[r2SCAN+rVV10] monoclinic Sr₃Be₂O₅ [P2₁/c]: conduction-band density of states effective mass = 0.47 m_0, DOS effective mass m_d* for holes = 2.84 m_0, smallest vertical gap to the next band up among states near the conduction band edge = 0.53 eV, m*_e along the lightest axis = 0.35 m_0, m*_e along the heaviest axis = 0.61 m_0, energy separation between the CBM and the opposite-spin conduction band edge = 0.00 eV
[r2SCAN+rVV10] Ruddlesden–Popper Ba₃Sn₂O₇: conduction-band density of states effective mass = 0.39 m_0, DOS effective mass m_d* for holes = 9.17 m_0, smallest vertical gap to the next band up among states near the conduction band edge = 1.65 eV, m*_e along the lightest axis = 0.33 m_0, m*_e along the heaviest axis = 0.61 m_0, energy separation between the CBM and the opposite-spin conduction band edge = 0.00 eV
[r2SCAN+rVV10] rhombohedral Tl₂PbMo₂O₈ [R3̄m]: conduction-band density of states effective mass = 5.56 m_0, DOS effective mass m_d* for holes = 5.01 m_0, smallest vertical gap to the next band up among states near the conduction band edge = 0.00 eV, m*_e along the lightest axis = 1.35 m_0, m*_e along the heaviest axis = 38.58 m_0, energy separation between the CBM and the opposite-spin conduction band edge = 0.00 eV
[a calculation of effective masses (r2SCAN on HSE06's structure, without spin-orbit coupling)] orthorhombic strontium tetraborate [Pmn2₁]: conduction-band density of states effective mass = 1.46 m_0, DOS effective mass m_d* for holes = 9.71 m_0, direction-averaged hole mass = 5.20 m_0, smallest vertical gap to the next band up among states near the conduction band edge = 0.31 eV, m*_e along the lightest axis = 1.26 m_0, m*_e along the heaviest axis = 2.40 m_0
[r2SCAN+rVV10] orthorhombic strontium orthoplumbate [Pbam]: conduction-band density of states effective mass = 0.39 m_0, DOS effective mass m_d* for holes = 4.44 m_0, smallest vertical gap to the next band up among states near the conduction band edge = 1.07 eV, m*_e along the lightest axis = 0.34 m_0, m*_e along the heaviest axis = 0.45 m_0, energy separation between the CBM and the opposite-spin conduction band edge = 0.00 eV
[r²SCAN] 2H-AuAlO₂ [P6₃/mmc]: conduction-band density of states effective mass = 0.73 m_0, DOS effective mass m_d* for holes = 5.65 m_0, smallest vertical gap to the next band up among states near the conduction band edge = 1.45 eV, m*_e along the lightest axis = 0.29 m_0, m*_e along the heaviest axis = 1.23 m_0, energy separation between the CBM and the opposite-spin conduction band edge = 0.00 eV
[r²SCAN] In2AlN3 [Cmc21]: conduction-band density of states effective mass = 0.16 m_0, DOS effective mass m_d* for holes = 2.48 m_0, smallest vertical gap to the next band up among states near the conduction band edge = 2.63 eV, m*_e along the lightest axis = 0.16 m_0, m*_e along the heaviest axis = 0.17 m_0, energy separation between the CBM and the opposite-spin conduction band edge = 0.00 eV
[r²SCAN] Ca2CdZnS4 [I-42m]: conduction-band density of states effective mass = 0.27 m_0, DOS effective mass m_d* for holes = 4.27 m_0, smallest vertical gap to the next band up among states near the conduction band edge = 1.02 eV, m*_e along the lightest axis = 0.26 m_0, m*_e along the heaviest axis = 0.32 m_0, energy separation between the CBM and the opposite-spin conduction band edge = 0.00 eV
[r2SCAN, without spin-orbit coupling, at 300 K] tetragonal Rb₈Na₁₅AgSb₈Se₃₂ [I4̄]: conduction-band density of states effective mass = 0.80 m_0, DOS effective mass m_d* for holes = 2.98 m_0
[a calculation of effective masses (r2SCAN on HSE06's structure, without spin-orbit coupling)] orthorhombic ordered Ge₀.₅Si₀.₅S₂ [I222]: conduction-band density of states effective mass = 5.41 m_0, DOS effective mass m_d* for holes = 6.53 m_0, direction-averaged hole mass = 2.99 m_0, smallest vertical gap to the next band up among states near the conduction band edge = 1.07 eV, m*_e along the lightest axis = 1.29 m_0, m*_e along the heaviest axis = 8.23 m_0
[r²SCAN] tetragonal BaHfN₂ [P4/nmm]: conduction-band density of states effective mass = 1.00 m_0, DOS effective mass m_d* for holes = 2.96 m_0, smallest vertical gap to the next band up among states near the conduction band edge = 0.10 eV, m*_e along the lightest axis = 0.22 m_0, energy separation between the CBM and the opposite-spin conduction band edge = 0.00 eV, energy separation to the next conduction band at the CBM = 0.14 eV
[r2SCAN+U+rVV10, without spin-orbit coupling, at 300 K] Li2NiO3 [C2/m]: conduction-band density of states effective mass = 3.04 m_0, DOS effective mass m_d* for holes = 4.12 m_0